DFT results

1. La3BiO7 in Cmcm, No. 63, (011) slab, terminated by 2 O over O and 2 O: r2SCAN meta-GGA filled surface states above valence top 1.05 eV, tensile surface stress averaged over directions 0.6 N/m
2. alpha-CoSO4, (110) slab, terminated by a half layer of Co over O: r2SCAN+U filled surface states above valence top 0.34 eV, tensile surface stress averaged over directions -1.5 N/m